First-principles data

r2SCAN+rVV10 run on a free-standing (01-12) film of 8 cation layers cut from α (corundum, R-3c) Ga2O3, indexed on a 5.0 × 5.0 × 13.4 Å cell, bare (remark: not checked against measurements) finished: surface stress component parallel to the 4.99 Å lattice vector (positive = tensile) = -0.21 N/m, surface stress perpendicular to the 4.99 Å cell edge (tensile positive) = 1.56 N/m, absolute shear surface stress along the 4.99 Å lattice vector = 0.00 N/m